Computed values

r2SCAN+D3(BJ) predicts that Cs2Ge2Cl3Br3 (Cm) has a directionally averaged hole effective mass (harmonic mean) of 0.093 m_0. optB88-vdW gives W2Se3S (Cm) ((100) biaxial strain, ε = -1.5%) a directionally averaged hole effective mass (harmonic mean) of 0.932 m_0, a strain energy E_s of 6.888 meV atom⁻¹ and a mean in-plane stress σ_∥ (positive = tensile) of -3.630 GPa. PBE gives beta-NaHSO4 ([100], [010] shear strain component = +3.6%) (remark: doubtful) a directionally averaged hole effective mass (harmonic mean) of 8.384 m_0. PBE+D3(BJ) predicts that kochkarite (PbBi4Te7) (P-3m1) (-1.5% biaxial strain in the (0001) plane) has a directionally averaged hole effective mass (harmonic mean) of 0.068 m_0, a strain energy E_s of 3.131 meV atom⁻¹ and a mean in-plane stress σ_∥ (positive = tensile) of -0.995 GPa. PBE predicts that TlAu3O2 (P-3m1) has a directionally averaged hole effective mass (harmonic mean) of 0.726 m_0, an elastic modulus C11 of 30.17 GPa, an elastic modulus C12 of 22.61 GPa, an elastic modulus C13 of 10.56 GPa and an elastic modulus C33 of 13.94 GPa. LDA gives Ge2SiN4 (Cc) ((100) biaxial strain, ε = +3%) (remark: doubtful) a directionally averaged hole effective mass (harmonic mean) of 1.317 m_0. r2SCAN+D3(BJ) gives CuAu-ordered Ga2AsP (P-4m2) ((001) biaxial strain, ε = -3%) a directionally averaged hole effective mass (harmonic mean) of 0.186 m_0, a strain energy E_s of 17.95 meV atom⁻¹ and a mean in-plane stress σ_∥ (positive = tensile) of -4.642 GPa. PBEsol gives YGaN2 (R-3m) a directionally averaged hole effective mass (harmonic mean) of 0.673 m_0, a Voigt–Reuss–Hill shear modulus of 46.32 GPa, an E_VRH of 128.3 GPa, an elastic modulus C11 of 319.8 GPa and an elastic modulus C12 of 145.5 GPa. PBE predicts that a two-dimensional (2D) nanosheet of MoSTe (uniaxial ε = -1% along the shortest lattice translation) (remark: doubtful) has a directionally averaged hole effective mass (harmonic mean) of 6.756 m_0. LAK predicts that ScAl3B2N6 (P3m1) has a directionally averaged hole effective mass (harmonic mean) of 0.792 m_0. PBE gives MgZn3Te4 (Cm) a directionally averaged hole effective mass (harmonic mean) of 0.258 m_0. revPBE+D3(BJ) predicts that Cd3ZnSe4 (Cm) has a directionally averaged hole effective mass (harmonic mean) of 0.223 m_0. LDA gives Mg3Zn3S5Se (P3m1) a directionally averaged hole effective mass (harmonic mean) of 0.419 m_0. PBE gives Ag2TaSbO6 (R-3) a directionally averaged hole effective mass (harmonic mean) of 1.946 m_0. GFN1-xTB (tight binding) gives B3P2As (I-4m2) (+1% uniaxial strain along [100]) a directionally averaged hole effective mass (harmonic mean) of 0.228 m_0, a strain energy E_s of 1.228 meV atom⁻¹ and a uniaxial stress (tension positive) of 3.157 GPa. PBE predicts that AlSc2Ga3N6 (P3m1) (+2% [0001] uniaxial strain) has a directionally averaged hole effective mass (harmonic mean) of 0.821 m_0. AM05 gives NaAlH4 (P42/nmc) a directionally averaged hole effective mass (harmonic mean) of 1.121 m_0. PBE predicts that Cs2SnPbI6 (P4/m) has a directionally averaged hole effective mass (harmonic mean) of 0.161 m_0. r²SCAN predicts that LaBiAl2O6 (P42/mcm) ((001) biaxial strain, ε = -3%) has a directionally averaged hole effective mass (harmonic mean) of 0.561 m_0, a strain energy E_s of 23.82 meV atom⁻¹ and a mean in-plane stress σ_∥ (positive = tensile) of -12.12 GPa. LDA gives alpha-PbO ((001) biaxial strain, ε = +1.5%) (remark: doubtful) a directionally averaged hole effective mass (harmonic mean) of 2.411 m_0. PBEsol gives FeGa3 (P42/mnm) ((001) biaxial strain, ε = +1.2%) a directionally averaged hole effective mass (harmonic mean) of 0.924 m_0, a strain energy E_s of 2.663 meV atom⁻¹ and a mean in-plane stress σ_∥ (positive = tensile) of 2.283 GPa. PBE predicts that Ba2ZnBiSb (Ima2) ((100) biaxial strain, ε = +1.2%) (remark: doubtful: the gap is so narrow that the bands may be inverted) has a directionally averaged hole effective mass (harmonic mean) of 0.195 m_0. PBEsol gives a two-dimensional (2D) nanosheet of NaSbSeTe (uniaxial ε = -1.2% along the shortest lattice translation) a directionally averaged hole effective mass (harmonic mean) of 0.097 m_0, a strain energy E_s of 0.776 meV atom⁻¹ and a 2D uniaxial stress σ (positive in tension) of -0.848 N/m. PBEsol gives Sc2Cd3SnO8 (Cm) a directionally averaged hole effective mass (harmonic mean) of 3.687 m_0. LDA gives Sb2SiWO8 (Pm) a directionally averaged hole effective mass (harmonic mean) of 1.483 m_0. rev-vdW-DF2 gives Mo4SeTe7 (Pm) (under biaxial strain of +3% in the (001) plane, other dimensions fixed) (remark: doubtful) a directionally averaged hole effective mass (harmonic mean) of 1.420 m_0 and a strain energy E_s of 20.74 meV atom⁻¹. GFN1-xTB (tight binding) predicts that Si5GeN8 (Cc) ((001) biaxial strain, ε = +2%) (remark: doubtful) has a directionally averaged hole effective mass (harmonic mean) of 2.464 m_0. r²SCAN predicts that a two-dimensional (2D) nanosheet of In4TeSeS2 has a directionally averaged hole effective mass (harmonic mean) of 0.290 m_0. PBEsol gives SrTiO3 (P4mm) (remark: doubtful) a directionally averaged hole effective mass (harmonic mean) of 1.150 m_0. LDA gives AgScO2 (P3m1) (remark: doubtful) a directionally averaged hole effective mass (harmonic mean) of 2.639 m_0. TPSS gives orthorhombic MgGeN2 ((001) biaxial strain, ε = -0.75%) a directionally averaged hole effective mass (harmonic mean) of 0.566 m_0. AM05 predicts that In4Ga3AlN8 (Pm) ([001], [010] shear strain component = +1.5%) has a directionally averaged hole effective mass (harmonic mean) of 0.252 m_0, a strain energy E_s of 0.546 meV atom⁻¹ and a tangential stress of 0.866 GPa.